Calculated properties

α-quartz SiO2(0001) with 9.7 F per nm², etch step (*O)2SiF2 + CHF3(g) → (*O)SiF3 + *OCHF2 (CHF3 breaking the Si-O back bond), 1.44 nm² cell / rev-vdW-DF2//r2SCAN+rVV10 (remark: r2SCAN+rVV10 missed its lab check on barriers) / reaction barrier measured from the adsorbed initial state: 2.89 eV / ETS (relative to separated reactants): 2.72 eV / backward barrier: 1.40 eV / overall Ea (max. rise from any state to a later state): 2.89 eV
diamond cubic Si, Ge at an interstitial site, charge 0, atom: Si with 4 Si at 2.34 to 2.48 Å and 1 Ge at 2.54 Å, bonded to the defect's own Si / HSE06 ΔSCF on r2SCAN geometries (remark: such values missed their lab check; one k-point can split like atoms by about 0.3 eV; the frozen core may make Si's shifts 10 to 20% too large) / Si 2p core-level shift relative to the perfect crystal: 0.32 eV
Al₅W [P6₃22, No. 182], no deviation from stoichiometry / RPBE + transition-state theory with r2SCAN vibrations (remark: the same calculation in r2SCAN missed its lab check on diffusion in compounds; a lower path may exist) / Arrhenius activation energy of the c-axis mass-transport diffusion coefficient of Al (not the tracer coefficient) at 300 °C: 1.98 eV / log₁₀(Dc / cm² s⁻¹) for net Al transport at 100 °C (non-tracer): -27.9 / log₁₀(Dc / cm² s⁻¹) for net Al transport at 300 °C (non-tracer): -18.5 / log₁₀(Dc / cm² s⁻¹) for net Al transport at 400 °C (non-tracer): -15.9
amorphous Si2N2O, reaction Si-N + NH3 → Si-NH2 + H-N of one molecule with one Si-N bond, at one 1.72 Å bond picked as typical, with the attacked Si bonded to 4 N, and the leaving N to 3 Si at angles of 118° and 128° to the bond, with the molecule beside it, before it reacts / r2SCAN+rVV10 (remark: a learned potential made the glass) / Bader charge on Si at the site of attack: 3.10 e / Bader charge on the leaving N atom: -2.32 e / AIM charge on the nitrogen atom from the reactant molecule: -1.31 e / AIM charge on the hydrogen atom being transferred: 0.47 e